Computed values

compound  symmetry  case  functional  remark  Ea(H2S(g) dissociative adsorption, this run's XC functional) [eV]
Cu2CdSnSeS3  Cm  (010) surface  r2SCAN+rVV10  on (010), with the saddle 0.69 eV below the gas  0.00